Computed values

At the r2SCAN level, the point defect Pd_i in α-quartz silica (in the lowest-energy configuration along its migration path) (remark: a rival form or path lies close; not checked against measurements) shows an algebraically smallest eigenvalue of Pij, the elastic dipole tensor, in the 0 charge state (positive if the crystal expands) of 2.0 eV, an intermediate principal elastic dipole component, charge 0 (sign convention: positive = expansive) of 3.4 eV and a largest principal value of the elastic dipole tensor in charge state 0 (positive for lattice expansion) of 6.9 eV. According to RPBE, the point defect B_i in tungsten (W) (in the lowest-energy configuration along its migration path) (remark: the same calculation in PBEsol missed its lab check) has an algebraically smallest eigenvalue of Pij, the elastic dipole tensor (positive if the crystal expands) of 11.9 eV, an intermediate principal elastic dipole component (sign convention: positive = expansive) of 11.9 eV and a largest principal value of the elastic dipole tensor (positive for lattice expansion) of 30.3 eV. At the HSE06 level, the H_i–V_Zr center in ordered Hf0.5Zr0.5O2 (Pc, #7) (alloy with ordered site occupancies, energetically preferred defect structure taken separately for each charge) (remark: not checked against measurements) shows a lowest principal value of the elastic dipole tensor for q = -1, EF = E_VBM (positive = expansive) of -2.4 eV, a middle eigenvalue of the elastic dipole tensor, charge state -1, EF at the valence band maximum (positive for lattice expansion) of 7.6 eV and a largest elastic dipole eigenvalue at charge -1, Fermi energy at the valence-band maximum (positive if the lattice expands) of 15.4 eV. At the RPBE level, Mn on Co's site in hcp Co (P63/mmc) (remark: this method missed its lab check) shows an algebraically smallest eigenvalue of Pij, the elastic dipole tensor (positive if the crystal expands) of -0.6 eV, an intermediate principal elastic dipole component (sign convention: positive = expansive) of 1.2 eV and a largest principal value of the elastic dipole tensor (positive for lattice expansion) of 1.2 eV. According to PBEsol, the point defect Ni_i in hafnium oxide (HfO2) (Pca21, #29) (in the lowest-energy configuration along its migration path) (remark: not checked against measurements) has an algebraically smallest eigenvalue of Pij, the elastic dipole tensor, in the 0 charge state (positive if the crystal expands) of 7.2 eV, an intermediate principal elastic dipole component, charge 0 (sign convention: positive = expansive) of 11.0 eV and a largest principal value of the elastic dipole tensor in charge state 0 (positive for lattice expansion) of 13.5 eV. At the r2SCAN level, the Mg_Al–F_O center in sapphire (alumina) (energetically preferred configuration in each charge state) (remark: not checked against measurements) shows an algebraically smallest eigenvalue of Pij, the elastic dipole tensor, in the 0 charge state (positive if the crystal expands) of 5.5 eV, an intermediate principal elastic dipole component, charge 0 (sign convention: positive = expansive) of 7.0 eV and a largest principal value of the elastic dipole tensor in charge state 0 (positive for lattice expansion) of 10.0 eV. According to DD-r2SCAN, the Zn_Ga–Sn_In center in IGZO (InGaZnO4) (P2/m, #10) (cation-ordered phase, lowest-total-energy configuration at each defect charge) (remark: the supercell may bias an open shell's anisotropy; not checked against measurements) has a lowest principal value of the elastic dipole tensor for q = +1, EF = E_VBM (positive = expansive) of 0.4 eV, a middle eigenvalue of the elastic dipole tensor, charge state +1, EF at the valence band maximum (positive for lattice expansion) of 2.3 eV and a largest elastic dipole eigenvalue at charge +1, Fermi energy at the valence-band maximum (positive if the lattice expands) of 8.1 eV. According to HSE06, the point defect Cd_Si in silicon (Si) (energetically preferred configuration in each charge state) has a lowest principal value of the elastic dipole tensor for q = -1, EF = E_VBM (positive = expansive) of 1.2 eV, a middle eigenvalue of the elastic dipole tensor, charge state -1, EF at the valence band maximum (positive for lattice expansion) of 8.7 eV and a largest elastic dipole eigenvalue at charge -1, Fermi energy at the valence-band maximum (positive if the lattice expands) of 8.7 eV. According to PBEsol, the point defect Zr_i in diamond (carbon) (in the lowest-energy configuration along its migration path) (remark: depends on the cell's size; the same calculation in r2SCAN missed its lab check) has an algebraically smallest eigenvalue of Pij, the elastic dipole tensor, in the 0 charge state (positive if the crystal expands) of 48.9 eV, an intermediate principal elastic dipole component, charge 0 (sign convention: positive = expansive) of 61.6 eV and a largest principal value of the elastic dipole tensor in charge state 0 (positive for lattice expansion) of 117.7 eV. According to DD-r2SCAN, the point defect Sn_Y in cubic yttrium oxide (Ia-3, #206) (energetically preferred configuration in each charge state) (remark: not checked against measurements) has a lowest principal value of the elastic dipole tensor for q = -1, EF = E_VBM (positive = expansive) of 6.1 eV, a middle eigenvalue of the elastic dipole tensor, charge state -1, EF at the valence band maximum (positive for lattice expansion) of 6.1 eV and a largest elastic dipole eigenvalue at charge -1, Fermi energy at the valence-band maximum (positive if the lattice expands) of 6.7 eV. At the r2SCAN level, the point defect N_O in rutile germanium dioxide (P42/mnm, #136) (energetically preferred configuration in each charge state) (remark: the supercell may bias an open shell's anisotropy; not checked against measurements) shows an algebraically smallest eigenvalue of Pij, the elastic dipole tensor, in the 0 charge state (positive if the crystal expands) of 2.5 eV, an intermediate principal elastic dipole component, charge 0 (sign convention: positive = expansive) of 3.5 eV and a largest principal value of the elastic dipole tensor in charge state 0 (positive for lattice expansion) of 4.2 eV. At the HSE06 level, the point defect Hf_i in baddeleyite (zirconia) (in the lowest-energy configuration along its migration path) (remark: a rival form or path lies close; not checked against measurements) shows a lowest principal value of the elastic dipole tensor for q = +4, EF = E_VBM (positive = expansive) of 16.2 eV, a middle eigenvalue of the elastic dipole tensor, charge state +4, EF at the valence band maximum (positive for lattice expansion) of 31.7 eV and a largest elastic dipole eigenvalue at charge +4, Fermi energy at the valence-band maximum (positive if the lattice expands) of 35.0 eV. At the DD-r2SCAN level, C on N's site next to interstitial H in BN (F-43m) (in its lowest form at each charge) (remark: the pair may not be bound; not checked against measurements) shows a lowest principal value of the elastic dipole tensor for q = -2, EF = E_VBM (positive = expansive) of 16.2 eV, a middle eigenvalue of the elastic dipole tensor, charge state -2, EF at the valence band maximum (positive for lattice expansion) of 17.2 eV and a largest elastic dipole eigenvalue at charge -2, Fermi energy at the valence-band maximum (positive if the lattice expands) of 22.5 eV. According to HSE06, the F_i–N_C center in 4H-silicon carbide (energetically preferred configuration in each charge state) (remark: the pair may not be bound; not checked against measurements) has a lowest principal value of the elastic dipole tensor for q = +2, EF = E_VBM (positive = expansive) of 5.8 eV, a middle eigenvalue of the elastic dipole tensor, charge state +2, EF at the valence band maximum (positive for lattice expansion) of 6.2 eV and a largest elastic dipole eigenvalue at charge +2, Fermi energy at the valence-band maximum (positive if the lattice expands) of 18.5 eV. At the r2SCAN level, Pb on Si's site in beta-Si3N4 (P63/m) (in its lowest form at each charge) (remark: not checked against measurements) shows a lowest principal value of the elastic dipole tensor for q = -2, EF = E_VBM (positive = expansive) of 9.8 eV, a middle eigenvalue of the elastic dipole tensor, charge state -2, EF at the valence band maximum (positive for lattice expansion) of 11.3 eV and a largest elastic dipole eigenvalue at charge -2, Fermi energy at the valence-band maximum (positive if the lattice expands) of 35.6 eV. At the r2SCAN level, C on O's site next to N on O's site in β-Ga2O3 (C2/m) (in its lowest form at each charge) (remark: not checked against measurements) shows a lowest principal value of the elastic dipole tensor for q = +3, EF = E_VBM (positive = expansive) of 2.2 eV, a middle eigenvalue of the elastic dipole tensor, charge state +3, EF at the valence band maximum (positive for lattice expansion) of 14.2 eV and a largest elastic dipole eigenvalue at charge +3, Fermi energy at the valence-band maximum (positive if the lattice expands) of 19.3 eV. According to r2SCAN, Cu on Mg's site in MgO (Fm-3m) (in its lowest form at each charge) (remark: the supercell may bias an open shell's anisotropy; not checked against measurements) has an algebraically smallest eigenvalue of Pij, the elastic dipole tensor, in the 0 charge state (positive if the crystal expands) of -2.7 eV, an intermediate principal elastic dipole component, charge 0 (sign convention: positive = expansive) of 1.9 eV and a largest principal value of the elastic dipole tensor in charge state 0 (positive for lattice expansion) of 1.9 eV. According to PBEsol, the point defect Mn_i in aluminum nitride (AlN) (in the lowest-energy configuration along its migration path) (remark: the supercell may bias an open shell's anisotropy; not checked against measurements) has a lowest principal value of the elastic dipole tensor for q = +2, EF = E_VBM (positive = expansive) of 9.1 eV, a middle eigenvalue of the elastic dipole tensor, charge state +2, EF at the valence band maximum (positive for lattice expansion) of 11.3 eV and a largest elastic dipole eigenvalue at charge +2, Fermi energy at the valence-band maximum (positive if the lattice expands) of 28.1 eV. At the HSE06 level, the point defect B_Si in sinoite (disilicon dinitride oxide) (energetically preferred configuration in each charge state) (remark: the supercell may bias an open shell's anisotropy; not checked against measurements) shows a lowest principal value of the elastic dipole tensor for q = +1, EF = E_VBM (positive = expansive) of -14.1 eV, a middle eigenvalue of the elastic dipole tensor, charge state +1, EF at the valence band maximum (positive for lattice expansion) of -8.6 eV and a largest elastic dipole eigenvalue at charge +1, Fermi energy at the valence-band maximum (positive if the lattice expands) of -6.9 eV. At the RPBE level, the point defect N_i in C54 titanium disilicide (Fddd, #70) (in the lowest-energy configuration along its migration path) (remark: a rival form or path lies close; not checked against measurements) shows an algebraically smallest eigenvalue of Pij, the elastic dipole tensor (positive if the crystal expands) of 0.9 eV, an intermediate principal elastic dipole component (sign convention: positive = expansive) of 7.4 eV and a largest principal value of the elastic dipole tensor (positive for lattice expansion) of 17.3 eV. According to r2SCAN, the point defect Ga_N in gallium nitride (GaN) (energetically preferred configuration in each charge state) (remark: not checked against measurements) has an algebraically smallest eigenvalue of Pij, the elastic dipole tensor, in the 0 charge state (positive if the crystal expands) of 19.1 eV, an intermediate principal elastic dipole component, charge 0 (sign convention: positive = expansive) of 19.1 eV and a largest principal value of the elastic dipole tensor in charge state 0 (positive for lattice expansion) of 29.2 eV. According to HSE06, the F_i–N_Ge center in germanium (Ge) (energetically preferred configuration in each charge state) has an algebraically smallest eigenvalue of Pij, the elastic dipole tensor, in the 0 charge state (positive if the crystal expands) of -12.5 eV, an intermediate principal elastic dipole component, charge 0 (sign convention: positive = expansive) of -11.2 eV and a largest principal value of the elastic dipole tensor in charge state 0 (positive for lattice expansion) of 13.2 eV. At the r2SCAN level, the O_i–H_i center in zinc-blende Si0.5Ge0.5 (alloy with ordered site occupancies, energetically preferred defect structure taken separately for each charge) (remark: not checked against measurements) shows a lowest principal value of the elastic dipole tensor for q = -1, EF = E_VBM (positive = expansive) of 1.1 eV, a middle eigenvalue of the elastic dipole tensor, charge state -1, EF at the valence band maximum (positive for lattice expansion) of 2.4 eV and a largest elastic dipole eigenvalue at charge -1, Fermi energy at the valence-band maximum (positive if the lattice expands) of 14.7 eV. At the HSE06 level, the V_Zr–V_O center in zirconium silicate (ZrSiO4) (I41/amd, #141) (energetically preferred configuration in each charge state) (remark: not checked against measurements) shows an algebraically smallest eigenvalue of Pij, the elastic dipole tensor, in the 0 charge state (positive if the crystal expands) of -3.7 eV, an intermediate principal elastic dipole component, charge 0 (sign convention: positive = expansive) of 11.1 eV and a largest principal value of the elastic dipole tensor in charge state 0 (positive for lattice expansion) of 22.6 eV.